DFT results

Task: estimate the DFT (PBEsol) result for a neutral vacant H site (2-fold site) in tetragonal potassium aluminum hydride (K2AlH5) in P4/mmm (32-atom host supercell).
Answer: net spin moment of the cell 1 μB and largest spin moment on one atom 0.024 μB

Task: estimate the r2SCAN meta-GGA result for a neutral vacant Ni site in trigonal Ni-Cu compound NiCu2 in P-3m1 (supercell of 27 atoms, under copper-rich conditions).
Answer: formation energy 1.52 eV

Q: What does MACE-MPA-0 (machine-learned potential) give for Ru substituting for Cu in cubic copper(I) tetracyanoborate (CuBC4N4) in P-43m (substituted fraction x = 1/4)?
A: The substitution energy is 2.75 eV.

Q: What does DFT (PBEsol) give for the (11-20) face of hexagonal Ru-Co compound RuCo3 in P-6m2 (7.7 Å thick)?
A: The net magnetic moment is 1.25 μB/atom.

Task: estimate the DFT-LDA result for Nb substituting for Np in NpSi2 in C2/c (1 in 8) (remark: doubtful: it includes the strain energy of another functional's geometry).
Answer: substitution energy 0.35 eV

Q: What does BEEF-vdW give for a neutral Ga-on-N antisite (site 1 of 2) in rhombohedral hafnium gallium nitride (Hf5Ga2N3) in R-3m (40-atom host supercell)?
A: The density of states within about 0.4 eV of the Fermi level is 0.361 states/eV per atom.

Task: estimate the r2SCAN meta-GGA result for a neutral Se-on-S antisite (site 3 of 4) in triclinic ordered CdS0.5Se0.125Te0.375 in P1 (32-atom supercell, elemental reference states) (remark: doubtful: it includes the strain energy of another functional's geometry).
Answer: formation energy 0.10 eV

Task: estimate the HSE06 hybrid DFT result for a neutral vacant S site (site 2 of 4) in trigonal Cd5ZnS4Te2 in P3m1 (36-atom supercell, elemental reference states).
Answer: formation energy 3.01 eV

Task: estimate the DFT-LDA result for Ge substituting for Ga (site 2 of 4) in Ga4AlP3Sb2 in Cm (1 in 12) (remark: doubtful: it includes the strain energy of another functional's geometry).
Answer: substitution energy 1.30 eV

Task: estimate the DFT-LDA result for a neutral vacant F site in orthorhombic calcium tin fluoride (Ca3SnF2) in Cmcm (24-atom host supercell).
Answer: net spin moment of the cell 1 μB and largest spin moment on one atom 0.224 μB

Task: estimate the r2SCAN meta-GGA result for the (100) face of tetragonal BaAg2BSe4 in I-42m (10.2 Å thick).
Answer: calculated band gap 0.00 eV

Q: What does PBEsol+D3(BJ) give for a two-dimensional crystal of monoclinic InGa5Te4S2 in Cm (2-layer stack) (remark: doubtful)?
A: The electron affinity is 3.90 eV.

Task: estimate the DFT (PBEsol) result for tetragonal Mn-Rh-Al compound MnRh3Al4 in P4/mmm.
Answer: net magnetic moment 0.20 μB/atom

Task: estimate the WC result for a (100) film of ZrAuCu (about 8 Å thick, with Pt for the outermost Au) (remark: doubtful).
Answer: work function 3.52 eV

Task: estimate the DFT (PBEsol) result for neutral interstitial Tl in rhombohedral RbTlC2O6 in R-3 (30-atom host supercell).
Answer: net spin moment of the cell 0.995 μB and largest spin moment on one atom 0.206 μB

Task: estimate the DFT (PBEsol) result for the (11-20) face of rhombohedral zirconium aluminum nitride (Zr6AlN) in R-3 (12.6 Å thick).
Answer: density of states within about 0.2 eV of the Fermi level 1.073 states/eV per atom